DFT-PBE predicts that a neutral Bi-on-Fe antisite in rhombohedral BiFeO3 (space group R3c) (30-atom cell, from the pure elements) has a formation energy of 2.18 eV.
PET-MAD-S 1.6 (machine-learned potential) gives a neutral Ge vacancy (site 3 of 3) in Ge3Si5 (space group R3m) (32-atom cell, Si-rich) a formation energy of 3.86 eV.
optB88-vdW predicts that the point defect Ga_{P}⁰ (site 2 of 2) in ordered GaP₀.₇₅As₀.₂₅ (space group P-4m2, tetragonal) (32-atom cell, from the pure elements) (remark: doubtful: it includes the strain energy of another functional's geometry) has a formation energy of 2.13 eV.
WC predicts that a neutral Cu-on-P antisite in Cu3PS4 (space group Pmn21) (32-atom cell, from the pure elements) (remark: doubtful: it includes the strain energy of another functional's geometry) has a formation energy of 1.61 eV.
r2SCAN+D4 predicts that the point defect Nᵢ⁰ in fully lithiated graphite (LiC₆) (42-atom cell, Li-rich) (remark: doubtful: it includes the strain energy of another functional's geometry) has a formation energy of 5.07 eV.
DFT (LDA) gives the point defect Teᵢ⁰ in Zn₃SSeTe (space group P3m1, trigonal) (36-atom cell, from the pure elements) (remark: doubtful: it includes the strain energy of another functional's geometry) a formation energy of 1.33 eV.
DFT-PBE gives a neutral Mg-on-Zn antisite in MgZnO2 (space group R-3m) (28-atom cell, from the pure elements) a formation energy of -2.90 eV.
PET-MAD-S 1.6 (machine-learned potential) gives the point defect Ti_{Nb}⁰ in Ti₅Nb intermetallic (space group P6/mmm, hexagonal) (36-atom cell, Ti-rich) a formation energy of -0.09 eV.
rev-vdW-DF2 predicts that the point defect Hᵢ⁰ in tantalum molybdenum selenide TaMoSe₄ (space group P-6m2, hexagonal) (24-atom cell, from the pure elements) has a formation energy of -0.73 eV.
DFT-PBE predicts that the point defect Va_{N}⁰ (site 2 of 4) in yttrium indium scandium nitride YInSc₄N₆ (space group Cmmm, orthorhombic) (24-atom cell, from the pure elements) has a formation energy of 1.81 eV.
PET-MAD-S 1.6 (machine-learned potential) predicts that the point defect Va_{Ge}⁰ (site 5 of 7) in ordered Sn₀.₁₂₅Ge₀.₈₇₅ (space group P3m1, trigonal) (32-atom cell, Sn-rich) has a formation energy of 2.59 eV.
MACE-MPA-0 (machine-learned potential) gives the point defect Va_{O}⁰ (3-fold site) in sodium lithium niobium oxide NaLiNb₂O₆ (space group R3, rhombohedral) (40-atom cell, from the pure elements) a formation energy of 4.42 eV.
DFT-PBE gives the point defect Va_{Na}⁰ (next to 3 Cl and 3 I) in Na₃Li₃Cl₄I₂ (space group P2/m, monoclinic) (24-atom cell, from the pure elements) (remark: doubtful: it includes the strain energy of another functional's geometry) a formation energy of 2.55 eV.
DFT-PBE gives the point defect Hg_{Zn}⁰ (site 1 of 4) in ordered Hg₀.₂Zn₀.₈Te (space group Cm, monoclinic) (30-atom cell, from the pure elements) (remark: doubtful) a formation energy of 0.66 eV.
PET-MAD-S 1.6 (machine-learned potential) predicts that the point defect Sc_{In}⁰ in ordered Sc₀.₅In₀.₅N (space group R-3m, rhombohedral) (28-atom cell, from the pure elements) has a formation energy of -4.57 eV.
DFT-PBE gives a neutral F interstitial in fluorite CdF2 (space group Fm-3m) (24-atom cell, F-rich) a formation energy of 1.26 eV.